[harmonic transition-state theory on rev-vdW-DF2] dissociation of adsorbed BH into B* and H* on Mo(110) at a B precoverage of 23.2 nm⁻², 1.12 nm² cell (remark: this method missed its lab check on clean surfaces' barriers): log10 of the forward rate coefficient in s⁻¹ at 200 °C = 12.8, log10 of the forward rate coefficient in s⁻¹ at 300 °C = 12.8, log10 of the forward rate coefficient in s⁻¹ at 400 °C = 12.8, log10 of the reverse reaction rate per site in s⁻¹ at unit coverages and 300 °C = 8.8
[ωB97M-V/C-PCM//B3LYP-D4] aqueous Si-H bond oxidation with AcOOH as the oxidant in the SiH(GeH₃)F-H cluster used to model SiGe, 3 further explicit waters, etchant at 1 mol/L, multistep oxidation (remark: this method missed its lab check): ΔGRC relative to isolated reactants (T = 25 °C) = 27.4 kJ mol⁻¹, free energy of TS1 (Si–O formation with H transfer) relative to the isolated reactants at 25 °C = 45.6 kJ mol⁻¹, ΔG(separated reactants → intermediate adduct) at 25 °C = 50.8 kJ mol⁻¹, Gibbs energy at 25 °C of the second activated complex (formation of H–O, scission of Si–H and O–O, transfer of hydrogen) taking the separated reactants as zero = 97.1 kJ mol⁻¹, G_rel of the product complex (25 °C, reference: infinitely separated reactants) = -421.5 kJ mol⁻¹
[r²SCAN] amorphous mixed oxide of indium, gallium and zinc in the atomic proportions 1:1:2, O atom (of a hydroxyl; neighbours Zn at 1.92 Å (which has 4 O), Zn at 2.01 Å (4 O), In at 2.45 Å (6 O); H at 0.988 Å; 0.99 Å from the defect) at interstitial H (charge +1; as a hydroxyl; nearest metals Zn at 2.3 Å, Zn at 2.5 Å, Ga at 2.5 Å, In at 2.9 Å and Ga at 3.0 Å) (remark: such values missed their lab check; a learned potential made the glass): electric quadrupole coupling constant C_Q of the O-17 nucleus = -4.57 MHz, η (EFG) = 0.60
[RPBE on rescaled PBEsol geometries] Ni (space group Fm-3m), adsorbed atomic S on the (111) surface, unreconstructed, with the A step (close-packed, with a square microfacet), on the vicinal (557) surface with terraces 12.0 Å wide, one S per 7.3 Å of step, with S at the step, bonded to 2 Ni of the step's foot, 2 Ni of the step's edge and 1 Ni of the terrace: S site moment, m(S) = 0.1 μB
[PBE0-D3(BJ)//ωB97X-D3(BJ)] gas-phase dissociative electron attachment e⁻ + c-C5HF7 → C5HF6 (SMILES F[C]1C(F)=CC(F)(F)C1(F)F) + F⁻, parent molecule: 1,3,3,4,4,5,5-heptafluorocyclopentene (remark: not checked against measurements): thermodynamic threshold energy at 0 K = 1.04 eV
[LAK on r2SCAN geometries] amorphous InGaZnO4, O atom (bonded to 4 Zn; 3.18 Å from the defect) at an O vacancy (charge 0; the missing O was bonded to 2 In and 2 Zn; nearest metals In at 1.7 Å, Zn at 1.8 Å, In at 2.4 Å, Ga at 3.0 Å and Zn at 3.5 Å) (remark: such values missed their lab check; a learned potential made the glass; includes a lasting rearrangement of the glass): electric quadrupole coupling constant C_Q of the O-17 nucleus = 2.25 MHz
[r2SCAN+rVV10] 2,2,6,6-tetramethyl-3,5-heptanedione (enol) adsorbed on amorphous HfO2 with 6.7 OH per nm², coverage 0.42 per nm², intact (remark: one small patch, and a learned potential made the glass): adsorption-induced deformation energy of the surface = 0.85 eV, molecular deformation energy on adsorption = 1.22 eV, adsorbate-surface interaction energy relative to the deformed fragments = -3.75 eV, Ec^nl contribution to E_ads = -0.82 eV
[r²SCAN] HfO₂ (polar orthorhombic Pca2₁) doped with Mg on 3.12% of the cation sublattice and charge-balanced by vacancies on 1.56% of O sites, (111) film at -2% biaxial strain, one quasi-random Hf31MgO63 cell, lowest unconstrained path found for polarization reversal in 32 formula units (remark: not checked against measurements): polarization switching barrier = 29.3 meV per formula unit